Calculated properties

r²SCAN-D4//ωB97X-D3(BJ) predicts that the gas-phase dissociative ionization e⁻ + MoCl3(OMe) → MoCl3⁺ + OCH3 + 2 e⁻ (remark: not checked against measurements) has a 0 K thermochemical limit for the reaction of 12.09 eV.

PBEsol (partly with r²SCAN force constants) + T-matrix and Boltzmann transport predicts that a Be substitutional on Zn (BeZn) in indium gallium zinc oxide [#160] (ordered model, neutral, averaged over directions) (remark: the same calculation in r2SCAN missed its lab check; the real, disordered material conducts heat much less well) has a lattice thermal conductivity κL (300 K, 1e17 defects/cm³) of 23.2 W m-1 K-1, a kL (300 K, defect conc. 1e18 cm⁻³) of 23.2 W m-1 K-1, a 300 K lattice thermal conductivity at a defect density of 1E19 cm-3 of 22.9 W m-1 K-1, a lattice heat conductivity for 1 × 10²⁰ defects per cubic centimetre at room temperature of 21.0 W m-1 K-1 and a lattice thermal conductivity at room temperature for a defect concentration of 1 × 10²¹ cm⁻³ of 14.4 W m-1 K-1.

rev-vdW-DF2 gives the reaction (EtCp)* → cyclo[C(CHCH3)CHCHCHCH]* + H* on Al/Ni-terminated NiAl(110) a C-H bond length in the transition state (breaking bond) of 1.78 angstrom, a magnitude of the imaginary vibrational wavenumber at the saddle point, slab kept rigid of 228 cm⁻¹, a net Bader charge of the adsorbate at the transition state of -0.93 e and a zero-point vibrational energy correction to the forward reaction barrier of -0.19 eV.

r²SCAN+rVV10//rev-vdW-DF2 predicts that Co(CO)3(NO) adsorbed on Al/Co-terminated CoAl(110) (remark: the same calculation in rev-vdW-DF2 missed its lab check on binding energies; some starts fell apart, so it may be short-lived; the slab's lower magnetic state isn't used) has a ΔG_ads (harmonic approximation, 200 °C, 10 Pa) of -1.80 eV, a ΔG_ads (harmonic approximation, 300 °C, 10 Pa) of -1.50 eV and a ΔG_ads (harmonic approximation, 400 °C, 10 Pa) of -1.21 eV.

HSE06 (partly with r²SCAN force constants) + T-matrix gives Te on P's site in zinc-blende InP [F-43m] (charge +1) (remark: not checked against measurements; the defect's scattering is probably a little low; a weak resonance can come from the cell's size) a frequency of resonant phonon scattering of 1.5 THz.

LDA predicts that a 4-layer WSe2 slab with the stacking sequence AbA/BaB/AcA/CaC (sites lettered from the bottom, anions in capitals) (remark: not checked against measurements) has a perpendicular separation of neighbouring atomic planes across the gap between layers 1 and 2 from the bottom of 3.067 angstrom, a perpendicular separation of neighbouring atomic planes across the gap between layers 2 and 3 from the bottom of 3.091 angstrom and a perpendicular separation of neighbouring atomic planes across the gap between layers 3 and 4 from the bottom of 3.066 angstrom.

r2SCAN gives Ga5Mg2 [#139] (r2SCAN structure) a G/A (ballistic) across (001) of 0.288 ×10¹⁵ S/m², a G/A (ballistic) across (100) of 0.428 ×10¹⁵ S/m², a G/A (ballistic) across (110) of 0.418 ×10¹⁵ S/m², a G/A (ballistic) across (101) of 0.354 ×10¹⁵ S/m² and a G/A (ballistic) across (111) of 0.376 ×10¹⁵ S/m².

PBE0-D3(BJ)/SMD//B3LYP-D4 with no outer waters gives the aqueous conversion of [TiCl2(H2O)4]⁺ (octahedral, doublet) to [TiCl2(H2O)5]⁺ (pentagonal bipyramidal, doublet) (balanced by liquid water) (remark: not checked against measurements) a change in standard Gibbs free energy at 25 °C of 37.7 kJ mol⁻¹.